Relaxed structures from a DFT study of Si on In's site at the perfect screw dislocation in InP (F-43m)

They can include metastable forms and reference structures, such as a clean host or a free molecule. Learned potentials proposed many of the starting structures, and made any amorphous part.

The defect in the dipole's cell (In287P288Si, net moment 1 μB), relaxed in r2SCAN:
576
Lattice="22.1075 -20.4519 2.0873 21.4886 20.4519 -2.0897 0 0 16.707" pbc="T T T"
In 31.322 10.639 -1.013
P 14.398 9.723 -0.8
P 28.895 9.844 -0.784
In 14.392 7.168 -0.709
P 26.505 6.385 -0.576
P 21.651 9.803 -0.565
In 16.805 10.591 -0.638
In 24.064 10.667 -0.605
P 16.805 13.146 -0.602
In 26.463 14.106 -0.63
P 19.252 6.375 -0.544
In 21.657 7.249 -0.52
P 24.055 13.226 -0.533
In 19.208 14.022 -0.506
In 19.28 3.825 -0.387
P 19.186 16.574 -0.339
In 21.584 17.458 -0.317
In 42.366 0.412 0.038
P 21.492 20.003 -0.012
P 28.766 -0.346 0.082
In 6.023 0.497 0.111
In 31.215 0.58 0.139
In 14.702 -3.075 0.412
P 5.918 3.037 0.418
In 29.131 -2.911 0.535
In 37.403 3.743 0.463
P 12.351 -4.048 0.74
P 34.997 2.828 0.651
In 8.326 3.852 0.678
P 31.625 -7.208 0.843
In 12.287 -6.567 0.823
P 8.329 6.419 0.78
In 32.536 7.195 0.932
P 10.748 9.787 1.01
P 32.541 9.764 1.036
In 10.746 7.221 1.125
P 9.839 -7.253 1.19
In 34.035 -6.388 1.214
In 13.172 10.597 1.246
P 34.006 -3.811 1.276
In 30.13 3.893 1.33
P 30.088 6.436 1.257
In 27.695 10.696 1.336
P 13.231 2.892 1.376
P 15.616 6.338 1.416
P 27.698 13.259 1.422
P 11.154 -0.613 1.522
In 18.024 7.204 1.528
In 25.288 7.264 1.5
P 18.02 9.76 1.467
P 25.285 9.822 1.472
In 20.427 10.632 1.524
In 15.579 14.007 1.469
In 36.431 -3.031 1.634
In 7.343 -2.878 1.569
In 15.628 3.781 1.578
P 22.875 6.407 1.576
P 20.418 13.187 1.581
In 22.825 14.058 1.574
P 4.946 -3.787 1.651
P 27.733 2.774 1.662
P 20.494 2.966 1.734
In 22.887 3.857 1.732
P 22.792 16.611 1.753
Si 27.716 0.46 1.932
P 36.229 -0.495 2.014
P 25.568 -0.319 2.034
In 13.463 0.384 2.002
P 18.215 -0.467 2.108
In 20.604 0.424 2.057
In 38.666 0.375 2.107
In 2.38 0.453 2.09
P 7.239 -0.356 2.177
P 20.803 -17.491 2.415
In 23.204 -16.603 2.419
P 23.145 -3.79 2.38
In 18.287 -3.017 2.382
In 25.56 -2.919 2.429
P 15.888 -3.897 2.525
P 38.637 2.917 2.519
In 4.717 3.877 2.524
P 23.18 -14.047 2.568
In 18.328 -13.261 2.612
In 25.587 -13.177 2.644
In 20.742 -9.814 2.614
P 20.746 -7.248 2.556
In 23.155 -6.361 2.56
P 15.917 -14.14 2.72
P 18.333 -10.696 2.671
P 25.587 -10.615 2.668
P 28 -7.181 2.71
In 15.892 -6.454 2.667
P 30.462 -3.755 2.664
In 11.039 -3.02 2.699
In 27.995 -9.741 2.808
P 9.553 3.126 2.838
In 13.478 -9.872 2.892
P 13.488 -7.314 2.925
In 30.421 -6.327 2.893
In 33.789 3.769 2.854
In 31.301 0.578 3.004
P 33.782 6.338 2.966
In 9.487 0.59 3.09
In 31.331 10.656 3.163
P 35.281 -7.301 3.296
In 8.629 -6.335 3.323
P 11.983 6.353 3.266
In 32.857 -2.951 3.412
P 31.356 3.101 3.389
In 11.988 3.781 3.388
In 28.912 7.267 3.394
P 14.382 9.764 3.38
P 28.909 9.829 3.396
P 8.666 -3.76 3.52
In 14.393 7.202 3.471
In 16.797 10.61 3.539
In 26.46 14.095 3.539
P 19.243 6.357 3.633
P 26.516 6.367 3.556
P 21.647 9.793 3.61
In 24.059 10.658 3.57
P 16.788 13.167 3.572
P 24.053 13.216 3.64
P 37.671 -3.892 3.704
P 16.854 2.918 3.715
In 26.529 3.804 3.717
In 21.648 7.237 3.657
In 19.196 14.035 3.673
In 3.702 -2.952 3.785
In 40.069 -3.018 3.843
P 28.906 -0.254 3.784
P 24.112 3.002 3.829
In 19.26 3.802 3.794
P 19.164 16.59 3.841
In 21.565 17.469 3.865
P 39.981 -0.471 4.128
P 21.869 -0.439 4.129
In 16.904 0.382 4.132
In 24.252 0.47 4.123
P 14.464 -0.487 4.247
P 3.535 -0.417 4.169
In 42.374 0.415 4.175
P 21.459 20.016 4.172
In 35.139 0.334 4.256
In 5.907 0.456 4.251
P 24.424 -17.452 4.487
In 19.558 -16.657 4.524
P 19.512 -3.869 4.474
In 21.91 -2.985 4.451
In 19.526 -6.425 4.641
P 26.742 -3.773 4.572
In 14.636 -3.034 4.586
In 29.129 -2.864 4.587
P 32.816 -0.659 4.596
P 5.943 3.019 4.596
P 19.548 -14.095 4.684
P 26.803 -14.018 4.738
In 21.956 -13.213 4.661
P 21.956 -10.651 4.704
In 24.365 -9.775 4.741
P 17.122 -7.301 4.738
P 24.364 -7.211 4.668
In 37.404 3.757 4.663
In 14.71 -13.286 4.846
In 17.12 -9.859 4.773
In 26.776 -6.345 4.767
In 29.21 -13.164 4.922
P 14.715 -10.73 4.934
P 29.211 -10.608 4.912
P 12.196 -3.781 4.888
P 35.007 2.867 4.869
In 8.325 3.967 4.899
P 31.639 -7.232 5.023
In 12.231 -6.376 4.991
P 8.316 6.501 4.97
In 31.631 -9.791 5.145
In 32.553 7.207 5.107
P 10.75 9.802 5.191
P 32.55 9.774 5.208
In 10.754 7.239 5.301
P 9.834 -7.226 5.369
In 34.085 -6.513 5.392
P 34.117 -3.999 5.439
P 30.137 6.401 5.448
In 13.171 10.609 5.458
In 27.685 10.692 5.5
P 13.213 2.83 5.587
In 30.16 3.831 5.566
P 15.608 6.316 5.586
P 18.018 9.756 5.635
P 25.284 9.799 5.636
P 27.68 13.248 5.597
In 7.365 -2.923 5.719
P 22.877 6.399 5.746
In 18.017 7.196 5.702
In 25.296 7.234 5.655
In 20.426 10.632 5.696
P 20.422 13.19 5.749
In 15.578 14.001 5.665
In 22.831 14.064 5.744
P 4.953 -3.803 5.819
In 36.472 -3.057 5.816
P 27.74 3.033 5.827
In 15.613 3.751 5.763
P 20.501 2.962 5.902
In 22.897 3.849 5.906
P 22.806 16.621 5.917
In 9.462 0.553 6.043
In 27.826 0.496 6.051
P 18.223 -0.478 6.193
P 36.499 -0.524 6.221
P 25.434 -0.403 6.23
In 20.613 0.416 6.173
P 7.123 -0.416 6.303
In 38.841 0.383 6.278
In 2.364 0.454 6.3
In 13.357 0.347 6.433
In 18.276 -3.023 6.535
P 20.798 -17.491 6.582
In 23.198 -16.607 6.586
P 23.119 -3.829 6.57
In 25.518 -2.941 6.631
P 23.182 -14.049 6.739
P 20.735 -7.261 6.74
In 23.142 -6.387 6.744
P 15.879 -3.908 6.654
P 38.675 2.919 6.692
In 4.711 3.878 6.673
In 18.328 -13.257 6.792
In 25.589 -13.172 6.819
P 25.586 -10.613 6.841
In 20.738 -9.821 6.795
In 15.893 -6.463 6.823
P 30.417 -3.743 6.801
P 15.92 -14.129 6.913
P 18.33 -10.695 6.855
P 27.998 -7.191 6.881
In 13.482 -9.867 7.027
In 27.999 -9.753 6.977
P 13.48 -7.308 7.02
In 30.409 -6.31 7.041
P 9.543 2.99 6.967
In 11.043 -3.129 7.13
P 32.969 -0.53 7.117
In 33.743 3.756 7.064
P 33.77 6.334 7.151
In 31.325 10.643 7.337
In 32.856 -3.041 7.425
P 11.968 6.347 7.439
P 35.272 -7.288 7.544
In 8.607 -6.357 7.511
In 11.94 3.781 7.54
In 28.905 7.292 7.535
P 11.155 -0.612 7.612
P 31.345 2.972 7.644
In 14.392 7.169 7.645
P 14.398 9.724 7.55
P 28.9 9.844 7.561
P 8.615 -3.797 7.732
In 16.805 10.593 7.716
In 24.068 10.661 7.735
P 16.804 13.148 7.75
In 26.464 14.106 7.717
P 19.257 6.372 7.806
P 26.502 6.419 7.752
In 21.663 7.246 7.829
P 21.654 9.801 7.783
P 24.057 13.222 7.813
In 19.207 14.024 7.848
P 37.663 -3.901 7.919
P 16.888 2.931 7.893
In 26.521 3.865 7.922
In 40.058 -3.02 8.041
In 3.718 -2.937 7.951
P 24.115 3.001 8.006
In 19.282 3.82 7.965
P 19.185 16.577 8.013
In 21.583 17.459 8.037
P 28.93 -0.397 8.24
P 3.619 -0.398 8.344
P 21.782 -0.437 8.314
In 35.113 0.32 8.271
In 17.113 0.403 8.293
In 24.174 0.454 8.275
P 21.49 20.005 8.337
P 14.78 -0.532 8.393
P 39.978 -0.477 8.376
In 42.362 0.413 8.385
In 6.02 0.499 8.463
P 19.479 -3.866 8.648
In 21.879 -2.984 8.622
In 31.278 0.535 8.646
P 24.416 -17.447 8.662
In 19.579 -16.642 8.703
In 21.965 -13.213 8.835
P 24.363 -7.226 8.847
In 19.508 -6.424 8.817
P 26.756 -3.799 8.751
In 14.703 -3.073 8.762
In 29.167 -2.905 8.825
P 5.917 3.039 8.77
In 37.414 3.753 8.821
P 19.56 -14.087 8.859
P 26.805 -14.015 8.914
P 21.96 -10.655 8.88
In 24.368 -9.784 8.92
P 17.1 -7.292 8.917
In 26.772 -6.354 8.942
In 14.695 -13.266 9.027
In 17.105 -9.854 8.952
P 35.023 2.841 9.028
In 8.325 3.854 9.03
In 29.207 -13.139 9.13
P 14.69 -10.699 9.111
P 29.214 -10.583 9.1
P 12.352 -4.046 9.091
P 8.329 6.422 9.133
P 31.628 -7.192 9.192
In 12.288 -6.564 9.174
In 31.638 -9.763 9.322
In 32.561 7.231 9.283
P 10.744 9.795 9.365
P 32.555 9.794 9.39
P 9.841 -7.249 9.541
In 10.743 7.227 9.479
In 34.031 -6.357 9.578
P 30.119 6.508 9.616
In 13.173 10.592 9.597
P 33.995 -3.773 9.664
P 13.234 2.891 9.729
In 30.138 3.976 9.688
In 27.697 10.704 9.679
P 15.621 6.335 9.767
In 25.287 7.279 9.842
P 18.025 9.757 9.818
P 25.285 9.835 9.819
P 27.7 13.266 9.77
In 15.582 13.998 9.826
In 7.343 -2.877 9.92
P 11.159 -0.611 9.875
In 15.632 3.777 9.931
P 22.879 6.405 9.924
In 18.031 7.2 9.879
In 20.432 10.63 9.874
P 20.422 13.185 9.932
In 22.831 14.052 9.924
P 4.945 -3.786 10
In 36.431 -3.034 10
P 27.754 3.019 9.998
P 20.497 2.965 10.084
In 22.895 3.851 10.077
P 22.795 16.607 10.104
In 27.711 0.456 10.315
P 36.295 -0.494 10.401
P 25.339 -0.419 10.403
In 13.471 0.383 10.354
In 20.593 0.421 10.4
In 2.379 0.454 10.442
P 18.204 -0.469 10.456
P 7.239 -0.355 10.527
In 38.713 0.385 10.471
P 23.101 -3.839 10.733
In 18.283 -3.018 10.732
P 20.805 -17.489 10.765
In 23.204 -16.602 10.77
In 25.501 -2.956 10.784
P 23.181 -14.045 10.92
P 20.727 -7.268 10.908
In 23.133 -6.394 10.913
P 15.885 -3.894 10.877
P 38.657 2.926 10.873
In 4.717 3.878 10.877
In 18.332 -13.26 10.965
In 25.588 -13.176 10.996
P 18.329 -10.699 11.024
P 25.59 -10.614 11.021
In 20.736 -9.827 10.967
In 15.895 -6.449 11.018
P 30.452 -3.734 11.036
P 15.924 -14.132 11.075
P 28.005 -7.174 11.065
In 11.042 -3.018 11.052
In 13.489 -9.857 11.244
In 27.997 -9.734 11.16
In 30.424 -6.309 11.242
P 9.553 3.126 11.19
In 33.798 3.783 11.199
P 13.491 -7.301 11.278
P 33.786 6.351 11.321
In 9.488 0.59 11.441
In 31.245 0.618 11.545
In 31.335 10.673 11.515
P 35.283 -7.306 11.646
P 11.983 6.352 11.617
In 8.631 -6.33 11.674
In 11.988 3.779 11.739
In 28.904 7.311 11.739
P 14.386 9.756 11.728
In 32.837 -2.995 11.839
P 31.354 3.155 11.761
In 14.396 7.195 11.822
P 28.908 9.865 11.75
P 8.668 -3.755 11.872
P 26.499 6.44 11.93
In 16.801 10.602 11.891
In 24.063 10.655 11.927
P 16.795 13.159 11.926
In 26.462 14.095 11.891
P 19.248 6.355 11.987
In 21.654 7.237 12.006
P 21.651 9.792 11.962
P 24.056 13.214 11.995
In 19.202 14.029 12.025
P 37.681 -3.901 12.061
In 3.705 -2.953 12.136
P 16.858 2.918 12.07
In 19.266 3.798 12.147
In 26.514 3.887 12.055
In 40.078 -3.021 12.201
P 24.116 3.006 12.179
P 19.172 16.584 12.195
In 21.573 17.465 12.218
P 40.003 -0.473 12.497
P 3.534 -0.418 12.521
P 21.804 -0.446 12.502
P 29.002 -0.343 12.451
In 16.912 0.382 12.49
In 42.392 0.415 12.536
In 24.173 0.461 12.468
P 21.467 20.012 12.533
P 14.471 -0.485 12.603
In 35.25 0.378 12.611
In 5.907 0.455 12.603
P 24.424 -17.451 12.839
P 19.496 -3.875 12.829
In 21.892 -2.992 12.8
In 19.574 -16.651 12.879
P 26.739 -3.786 12.918
In 14.64 -3.031 12.941
P 5.943 3.018 12.95
P 19.554 -14.091 13.038
In 21.961 -13.214 13.015
P 24.358 -7.222 13.021
In 19.519 -6.429 12.994
In 29.135 -2.869 12.998
In 37.43 3.775 13.012
P 26.802 -14.018 13.091
P 21.955 -10.654 13.058
In 17.121 -9.858 13.127
In 24.365 -9.782 13.096
P 17.117 -7.302 13.092
In 26.766 -6.345 13.117
P 32.926 -0.607 13.051
In 14.715 -13.28 13.198
P 12.199 -3.775 13.243
P 35.03 2.892 13.216
In 29.21 -13.164 13.275
P 14.717 -10.725 13.288
P 29.208 -10.607 13.266
In 12.235 -6.369 13.345
In 8.325 3.965 13.252
P 8.315 6.499 13.323
P 31.624 -7.22 13.387
In 31.625 -9.785 13.5
In 32.549 7.22 13.452
P 10.75 9.798 13.542
P 32.55 9.785 13.561
P 9.837 -7.212 13.724
In 34.081 -6.552 13.744
In 10.753 7.235 13.652
P 34.133 -4.033 13.809
P 30.12 6.452 13.798
In 13.175 10.591 13.808
P 13.214 2.829 13.94
In 30.119 3.896 13.886
P 15.609 6.314 13.94
In 27.683 10.701 13.862
In 25.289 7.249 14.039
P 18.02 9.753 13.989
P 25.281 9.812 14.008
In 20.429 10.629 14.049
P 27.68 13.255 13.956
In 15.583 13.989 14.017
In 7.367 -2.923 14.073
In 15.614 3.75 14.117
P 22.874 6.407 14.106
In 18.019 7.194 14.053
P 20.426 13.186 14.104
In 22.835 14.061 14.099
P 4.955 -3.803 14.172
In 36.488 -3.077 14.17
P 27.717 3.049 14.164
In 22.896 3.858 14.245
P 20.503 2.964 14.263
P 22.809 16.618 14.273
In 9.463 0.552 14.394
In 27.761 0.52 14.494
P 18.22 -0.477 14.566
P 36.537 -0.541 14.577
P 25.39 -0.406 14.572
In 20.607 0.419 14.56
In 38.877 0.391 14.647
P 7.123 -0.416 14.656
In 2.37 0.452 14.658
In 13.36 0.346 14.788
P 20.806 -17.491 14.939
In 23.204 -16.607 14.943
P 23.107 -3.832 14.918
In 18.275 -3.022 14.895
P 15.879 -3.907 15.012
In 25.505 -2.946 14.959
P 38.681 2.922 15.046
In 4.713 3.875 15.028
P 23.184 -14.049 15.095
In 18.335 -13.251 15.146
In 20.739 -9.82 15.148
P 20.731 -7.261 15.093
In 23.137 -6.389 15.092
In 25.59 -13.175 15.175
P 18.331 -10.691 15.21
P 25.583 -10.616 15.198
P 27.986 -7.198 15.234
In 15.894 -6.462 15.179
P 30.382 -3.743 15.208
P 15.927 -14.117 15.267
In 27.996 -9.759 15.333
P 32.903 -0.607 15.317
P 9.542 2.989 15.32
In 13.484 -9.863 15.381
P 13.481 -7.304 15.375
In 30.391 -6.32 15.418
In 33.742 3.772 15.392
In 11.045 -3.128 15.485
P 33.761 6.34 15.497
In 32.836 -3.127 15.777
P 11.968 6.345 15.79
P 35.28 -7.31 15.891
In 8.608 -6.354 15.868
P 31.32 3 15.929
In 11.94 3.779 15.892
In 28.892 7.295 15.898
P 11.155 -0.611 15.966
P 8.616 -3.795 16.088
P 37.673 -3.911 16.273
In 3.721 -2.94 16.306
P 16.887 2.933 16.25
In 26.513 3.819 16.271
In 40.067 -3.026 16.393
P 24.101 3.012 16.363
In 35.112 0.332 16.543
In 24.216 0.477 16.633
P 39.983 -0.484 16.745
P 3.623 -0.401 16.701
P 21.823 -0.427 16.696
In 17.108 0.406 16.66
P 14.777 -0.533 16.753
P 24.418 -17.45 17.019
P 19.489 -3.86 17.006
In 21.89 -2.977 16.978
In 19.588 -16.639 17.058
P 26.737 -3.808 17.088
P 19.561 -14.085 17.214
In 21.966 -13.212 17.19
P 21.959 -10.653 17.235
P 24.357 -7.224 17.199
In 19.513 -6.419 17.173
P 26.805 -14.018 17.269
In 17.106 -9.852 17.308
In 24.365 -9.783 17.276
P 17.104 -7.29 17.273
In 26.765 -6.365 17.296
In 14.693 -13.265 17.38
In 29.207 -13.145 17.485
P 14.688 -10.699 17.465
P 29.212 -10.589 17.455
In 31.637 -9.777 17.677
